First-principles data

According to r²SCAN, C3GeZr4 (space group No. 194) has a ratio of the second-greatest to the greatest of the three principal plasma energies of 1, a share of sunlight that a flat surface absorbs of 48 %, a transmittance of daylight through a film 10 nm thick of 27 %, a plasmonic quality −ε1/ε2 at 633 nm of 0.00, a reflectance at 633 nm of 51 % and a contrast of the reflectance between polarisations at 633 nm of 2 points.
At the r²SCAN level, LaMg2Bi2 (space group P-3m1) shows a ratio of the second-greatest to the greatest of the three principal plasma energies of 1, a share of sunlight that a flat surface absorbs of 60 %, a transmittance of daylight through a film 10 nm thick of 30 %, a plasmonic quality −ε1/ε2 at 633 nm of 0.00, a reflectance at 633 nm of 40 % and a contrast of the reflectance between polarisations at 633 nm of 9 points.
According to r²SCAN, HfTa2 (space group No. 194) has a ratio of the second-greatest to the greatest of the three principal plasma energies of 1, a share of sunlight that a flat surface absorbs of 38 %, a transmittance of daylight through a film 200 nm thick of 0.00 %, a plasmonic quality −ε1/ε2 at 555 nm of 0.00, a reflectance at 555 nm of 56 % and a contrast of the reflectance between polarisations at 555 nm of 4 points.
According to r²SCAN, Sc3Te4 (space group No. 160) has a ratio of the second-greatest to the greatest of the three principal plasma energies of 1, a share of sunlight that a flat surface absorbs of 64 %, a plasmonic quality −ε1/ε2 at 1550 nm of 0.00, a reflectance at 1550 nm of 34 % and a contrast of the reflectance between polarisations at 1550 nm of 24 points.
According to r²SCAN, Ni3Cu13 (space group Amm2) has a ratio of the second-greatest to the greatest of the three principal plasma energies of 0.95, a share of sunlight that a flat surface absorbs of 28 %, a transmittance of daylight through a film 200 nm thick of 0.00 %, a plasmonic quality −ε1/ε2 at 555 nm of 0.76, a reflectance at 555 nm of 66 % and a contrast of the reflectance between polarisations at 555 nm of 3 points.
At the r²SCAN level, Ga3PdSm (space group No. 119) shows a ratio of the second-greatest to the greatest of the three principal plasma energies of 0.87, a share of sunlight that a flat surface absorbs of 43 %, a transmittance of daylight through a film 10 nm thick of 29 %, a plasmonic quality −ε1/ε2 at 300 nm of 0.13, a reflectance at 300 nm of 47 % and a contrast of the reflectance between polarisations at 300 nm of 1 points.
At the r²SCAN level, C4MnTb2 (space group No. 72) shows a ratio of the second-greatest to the greatest of the three principal plasma energies of 0.74, a share of sunlight that a flat surface absorbs of 53 %, a transmittance of daylight through a film 200 nm thick of 0.00 %, a plasmonic quality −ε1/ε2 at 555 nm of 0.00, a reflectance at 555 nm of 41 % and a contrast of the reflectance between polarisations at 555 nm of 15 points.
According to r²SCAN, In2LiRu (space group No. 225) has a ratio of the second-greatest to the greatest of the three principal plasma energies of 1, a share of sunlight that a flat surface absorbs of 36 %, a transmittance of daylight through a film 10 nm thick of 35 %, a plasmonic quality −ε1/ε2 at 532 nm of 0.304, a reflectance at 532 nm of 51 % and a contrast of the reflectance between polarisations at 532 nm of 0 points.
At the r²SCAN level, B3Pt4 (space group No. 15) shows a ratio of the second-greatest to the greatest of the three principal plasma energies of 0.97, a share of sunlight that a flat surface absorbs of 40 %, a transmittance of daylight through a film 10 nm thick of 23 %, a plasmonic quality −ε1/ε2 at 633 nm of 0.10, a reflectance at 633 nm of 58 % and a contrast of the reflectance between polarisations at 633 nm of 13 points.
At the r²SCAN level, Cu4GeLaP2 (space group No. 129) shows a ratio of the second-greatest to the greatest of the three principal plasma energies of 1, a share of sunlight that a flat surface absorbs of 45 %, a transmittance of daylight through a film 10 nm thick of 24 %, a plasmonic quality −ε1/ε2 at 633 nm of 0.00, a reflectance at 633 nm of 46 % and a contrast of the reflectance between polarisations at 633 nm of 11 points.
At the r²SCAN level, CNTi6 (space group No. 163) shows a ratio of the second-greatest to the greatest of the three principal plasma energies of 1, a share of sunlight that a flat surface absorbs of 45 %, a transmittance of daylight through a film 10 nm thick of 25 %, a plasmonic quality −ε1/ε2 at 633 nm of 0.04, a reflectance at 633 nm of 56 % and a contrast of the reflectance between polarisations at 633 nm of 7 points.
According to r²SCAN, AgAl3Y2 (space group No. 166) has a ratio of the second-greatest to the greatest of the three principal plasma energies of 0.91, a share of sunlight that a flat surface absorbs of 41 %, a transmittance of daylight through a film 10 nm thick of 29 %, a plasmonic quality −ε1/ε2 at 633 nm of 0.23, a reflectance at 633 nm of 56 % and a contrast of the reflectance between polarisations at 633 nm of 2 points.
According to r²SCAN, Hf3Si2 (space group No. 127) has a ratio of the second-greatest to the greatest of the three principal plasma energies of 0.82, a share of sunlight that a flat surface absorbs of 48 %, a transmittance of daylight through a film 10 nm thick of 26 %, a plasmonic quality −ε1/ε2 at 633 nm of 0.00, a reflectance at 633 nm of 49 % and a contrast of the reflectance between polarisations at 633 nm of 0 points.
At the r²SCAN level, MAB phase Mn2AlB2 (space group Cmmm) shows a ratio of the second-greatest to the greatest of the three principal plasma energies of 0.95, a share of sunlight that a flat surface absorbs of 48 %, a transmittance of daylight through a film 10 nm thick of 31 %, a plasmonic quality −ε1/ε2 at 532 nm of 0.00, a reflectance at 532 nm of 43 % and a contrast of the reflectance between polarisations at 532 nm of 8 points.
According to r²SCAN+rVV10, AsBi3Te2 (space group No. 15) has a ratio of the second-greatest to the greatest of the three principal plasma energies of 0.69, a share of sunlight that a flat surface absorbs of 19 %, a transmittance of daylight through a film 200 nm thick of 0.00 %, a plasmonic quality −ε1/ε2 at 555 nm of 1.69, a reflectance at 555 nm of 83 % and a contrast of the reflectance between polarisations at 555 nm of 4 points.
At the r²SCAN level, Al2Cu5Pd (space group No. 55) shows a ratio of the second-greatest to the greatest of the three principal plasma energies of 0.97, a share of sunlight that a flat surface absorbs of 25 %, a transmittance of daylight through a film 200 nm thick of 0.00 %, a plasmonic quality −ε1/ε2 at 555 nm of 0.62, a reflectance at 555 nm of 55 % and a contrast of the reflectance between polarisations at 555 nm of 5 points.